Compound	Symmetry	Theory	Calculated Eg,dir − Eg (G0W0, no excitonic effects) [eV]
orthorhombic Ca2ZnO3	Cmc21	G₀W₀@r²SCAN	0.14